Task: estimate the BEEF-vdW result for the calcium hafnium niobium nitride Ca2HfNbN4 (space group P2/m, No. 10).
Answer: volume 12.7 Å³/atom

Task: estimate the HSE06 result for In3AlN3Sb (space group P3m1, No. 156) (using the In3AlN3As cell parameters).
Answer: calculated energy gap 0.00 eV

Q: What does r2SCAN+SOC give for the W-Mo compound WMo4 (space group C2/m, No. 12)?
A: The DOS near E_F (about ±0.2 eV) is 0.548 states/eV per atom.

Q: What does LDA give for the Ta-W-Ti compound Ta2WTi (space group F-43m, No. 216)?
A: The DOS near E_F (about ±0.2 eV) is 1.356 states/eV per atom and the average Fermi velocity is 5.043 10⁵ m/s.